DFT results

rhombohedral Sr2Pd3In (R-3m)
functional: HSEsol
density of states N(E) averaged over approximately E_F ± 0.2 eV: 0.355 states/eV per atom

Mg2Y3In (P-3m1)
functional: r2SCAN+SOC
atomic volume: 27.0 Å³/atom

pyrochlore Lu2V2O7, ε_[110] = -2.4%, uniaxial
functional: DFT-r2SCAN
atomic volume: 10.9 Å³/atom

Sc2GaP (Cmcm), -1% biaxial strain in the (001) plane
functional: MACE-MPA-0 (machine-learned potential)
remark: without LO-TO splitting
top zone-centre optical mode: 370 cm-1